First-principles data

Cd$_4$Mg$_4$S$_7$Se (No. 156), fixed Mg$_4$Zn$_4$S$_7$Se cell | DFT (r2SCAN) | electron effective mass: 0.24 m_e
TeAsBr (No. 156) | vdW-DF-cx | electron effective mass: 0.21 m_e
Al$_2$Cs$_2$Se$_3$S (No. 6) | DFT-LDA | electron effective mass: 0.31 m_e
Y$_2$Mg$_2$O$_5$ (No. 194), fixed Mg$_2$Sc$_2$O$_5$ cell | SCAN | electron effective mass: 0.57 m_e
Ca5MgTe5S (Cm), +1.5% biaxial strain in the (100) plane, other dimensions held | DFT (PBEsol) (remark: doubtful) | electron effective mass: 0.38 m_e
Nb$_2$Li$_2$Se$_3$S (No. 156) | DFT (PBEsol) | electron effective mass: 0.50 m_e
C6H10INPbS2 (P-1) | rVV10 (remark: doubtful) | electron effective mass: 2.34 m_e
Mg2InSbO6 (R3) | hybrid DFT (HSE06) | electron effective mass: 0.32 m_e
ordered Hf$_{0.25}$Zr$_{0.75}$O$_2$ (No. 21) | DFT (r2SCAN) | electron effective mass: 0.65 m_e
CuAg$_3$Se$_2$ (No. 166) | DFT (r2SCAN) | electron effective mass: 0.31 m_e
ZnCaAsI (No. 166), applied [1-100]–[0001] shear of +5.4% | r²SCAN+D4 | electron effective mass: 0.15 m_e
orthorhombic AlKO$_2$, (001) biaxial strain, ε = +0.8% | DFT (PBEsol) | electron effective mass: 0.42 m_e